Calculated properties

According to rev-vdW-DF2, Pt1 Se2 Te2 Zr1 (space group P3m1) has a density of states within about 0.4 eV of the Fermi level of 0.252 states/eV per atom.
According to HSE06 hybrid DFT, the (010) surface of Cu1 Ga3 In1 (space group P21/m) (7.8 Å film) (remark: doubtful: it includes the strain energy of another functional's geometry) has a surface energy of 0.7 J/m2.